| crystal | case | functional | remark | result |
|---|---|---|---|---|
| c-boron nitride | S–H defect pair (S(N)–H(i)), charge +1, spin 1/2, about Cs symmetry, nucleus: B with 1 H at 1.34 Å, 2 N at 1.46 Å and 1 S at 1.72 Å, with the most spin | DFT-HSE06 | this charge is never the stable one | nuclear quadrupole coupling constant of ¹¹B 1.09 MHz; quadrupole asymmetry parameter 0.34; spin-up minus spin-down electron count in the atom's Voronoi cell 0.388 electrons; s-orbital spin population in the atom's PAW sphere 0.025 electrons; net p-electron spin within the atom's projector augmented-wave sphere 0.334 electrons |
| 3C-carborundum | B–B defect pair (B(C)–B(C)), 3C polytype, charge +1, spin 1/2, about Cs symmetry, nucleus: B with 4 Si at 1.94 to 2.14 Å, part of the defect and with the most spin, mean of 2 alike | r2SCAN on HSE06 geometries | probably depends on the cell's size | nuclear quadrupole coupling constant of ¹¹B 2.76 MHz; spin-up minus spin-down electron count in the atom's Voronoi cell 0.102 electrons |